- orthorhombic tantalum(V) nitride, Co interstitial: r²SCAN with HSE06 band edges (remark: a lower state may be missing; a charge may not be stable) highest thermodynamically stable charge state 4 e
- clean (-111) facet of m-HfO2, band of the Mo-O stretch of O bonded to Hf and Mo (the lower in wavenumber of 2 such; one mode per cell) at the reacting site after the step MoO2Cl2 → MoO2Cl* + Cl*, 1.3 nm² cell: r²SCAN+rVV10 (remark: such values missed their lab check in r2SCAN+rVV10; the product may have lower forms) harmonic frequency 843 cm-1
- reaction 1/2 [RhCl(CO)2]2(g) + 1/2 H2O(g) → Rh(s) + 1/2 CO2(g) + 3/2 CO(g) + HCl(g): CCSD(T) with measured sublimation enthalpies reaction enthalpy at 298 K 0.69 eV
- the reaction WF2* → WF* + F* on Si-terminated tetragonal WSi2(112): harmonic transition-state theory on optB88-vdW//rev-vdW-DF2 (remark: the same calculation in rev-vdW-DF2 missed its lab check on barriers) log10 of the rate constant of the forward reaction in s⁻¹ at 200 °C 11.8, log10 of the rate constant of the forward reaction in s⁻¹ at 300 °C 11.9, log10 of the rate constant of the forward reaction in s⁻¹ at 400 °C 12.0, log10 k_b (s⁻¹ per site, unit coverages) at 300 °C 0.7
- W at the Σ11 (113)[1-10] symmetric tilt grain boundary in fcc Ir, substituting for Ir, 8.16 solute atoms per nm²: LAK + Landauer transport (remark: the same calculation in r2SCAN missed its lab check on pure metals' clean boundaries; may not be converged) solute contribution to the specific grain boundary resistance 0.622 fΩ m², RA product 0.920 fΩ m², average probability of electron reflection 64.8 %, Landauer conductance per unit cross-sectional area 0.7045 ×10¹⁵ S/m²
- an isolated pair of neutral H and Rh atoms, lowest electronic state found, classical scattering by the repulsive part of the potential, by centre-of-mass energy: scalar-relativistic LDA (remark: not checked against measurements) σ_m at 100 eV 1.02 Å², σ_m at 300 eV 0.509 Å², σ_m at 1000 eV 0.181 Å², σ_m at 3000 eV 0.0577 Å²
- Mo(110) (clean surface), reaction MoO2Cl2 → MoO2Cl* + Cl* at a full inhibitor layer of thiophene (bound by thiophene → C4H4S*; 2.6 per nm²), less one molecule per cell,, 1.54 nm² cell, gas at 10 Pa: transition-state theory on r²SCAN+rVV10 (remark: not checked against measurements; with estimated vibrations) log10 of forward reaction events per site per second at 400 °C, disregarding the reverse reaction 4.2
- anatase TiO2 in I41/amd, Fe on Ti's site, charge +1, spin 3/2, about D2d symmetry, nucleus: Ti with 6 O at 1.88 to 2.01 Å, 3.04 Å from the atom with the most spin, mean of 4 alike: DD-PBE0 on HSE06 geometries (remark: hardly checked against measurements for such a metal; a lower, rearranged state exists) isotropic part of the ⁴⁷Ti hyperfine tensor -1.26 MHz, ⁴⁷Ti anisotropic hyperfine coupling b (A∥ = a + 2b) -0.26 MHz
- SrTiO3 in Pm-3m, cubic perovskite structure, in shear on (001) along [100], other stresses relaxed: r²SCAN (remark: in r2SCAN the structure is unstable, or nearly so, even before it's strained) interatomic distance of the most elongated Sr-O neighbor pair at 17.5% applied shear strain 3.021 Å, interatomic distance of the most elongated Sr-O neighbor pair at 21% applied shear strain 3.079 Å, interatomic distance of the most elongated Sr-O neighbor pair at 24.5% applied shear strain 3.141 Å, interatomic distance of the most elongated Sr-O neighbor pair at 28% applied shear strain 3.209 Å, interatomic distance of the most elongated Sr-O neighbor pair at 31.5% applied shear strain 3.284 Å, interatomic distance of the most elongated Sr-O neighbor pair at 35% applied shear strain 3.365 Å
- hydroxylated α-cristobalite SiO2(101) (single silanols, 4.9 OH/nm²), band of the Si-O stretch of OH bonded to Mo and Si (mixed with the motion of the slab's own bonds; one mode per cell) at the reacting site after the step Mo(CO)6 → Mo(CO)5* + CO, 1.6 nm² cell: r²SCAN+rVV10 (remark: such values missed their lab check in r2SCAN+rVV10; the product may have lower forms) harmonic frequency 887 cm-1, harmonic freq. (deuterated, H → D) 895 cm-1
- gas-phase reaction Si(NMe2)2(OH)2 → Si(NMe2)2(OH) + OH: ωB97M(2)//PBE0-D3(BJ) (remark: not checked against measurements) bond dissociation enthalpy (BDE) at 298 K 564.5 kJ mol⁻¹
- an isolated pair of neutral Br and Y atoms, lowest electronic state found, positive if the Y end is positive: scalar-relativistic r²SCAN dipole moment at R = 0.3 Å -1.56 D, dipole moment at R = 0.35 Å -1.50 D, dipole moment at R = 0.4 Å 0.74 D, dipole moment at R = 0.45 Å 0.42 D, dipole moment at R = 0.5 Å 1.99 D, dipole moment at R = 0.6 Å 1.51 D
- tetragonal tantalum arsenide in I41md, freestanding [100]-oriented nanowire, 0.8 nm in diameter,, 10 atoms per repeat, as Ta5As5: PBEsol on rescaled r²SCAN geometries (remark: not checked against measurements) E − E_bulk per atom at 0 K 0.943 eV per atom, energy relative to bulk, normalised to the nominal surface area (T = 0 K) 1.76 J/m²
- bare Cu(111), reaction Hf(OtBu)4 → Hf(OtBu)3* + OtBu* (Hf(OtBu)4 = tetrakis(tert-butoxo)hafnium) at a full inhibitor layer of butylphosphonic acid (bound by BuPO3H2 → PC4H10O3* + ½ H2; 5.4 per nm²), less one molecule per cell,, 1.48 nm² cell: r²SCAN+rVV10 (remark: not checked against measurements; a surface atom is drawn up, over an unknown barrier; from a constrained structure, not a true saddle; the inhibitors move aside, over an unknown barrier; the reference layer relaxed to a lower form) transition-state energy relative to the separated reactants 3.10 eV, activation barrier relative to the adsorbed state 3.87 eV, ΔE_TS = E_TS(with inhibitor) − E_TS(without inhibitor), best site on each surface 4.13 eV
- H_i defect in amorphous In-Ga-Zn oxide, cation ratio In:Ga:Zn = 5:1:6, mean over samples: HSE06 (remark: a learned potential made the glass; the activation energy is too high, to judge by measurements) percolation barrier for migration, referenced to the deepest site, charge +1 1.16 eV
- amorphous In-Ga-O with In:Ga = 1:2, O atom (bonded to 1 In and 3 Ga; 3.96 Å from the defect) at interstitial H (charge +1; as a hydroxyl; nearest metals Ga at 2.4 Å, Ga at 2.5 Å, In at 2.6 Å, In at 2.9 Å and In at 3.1 Å): HSE06 on r²SCAN geometries (remark: such values missed their lab check; a learned potential made the glass) C_Q(¹⁷O) 4.93 MHz